compound	symmetry	functional	bulk modulus [GPa]
Hf6InN	R-3	r2SCAN	131
Fe₃Co₃Si₂	Pmmm	r2SCAN	226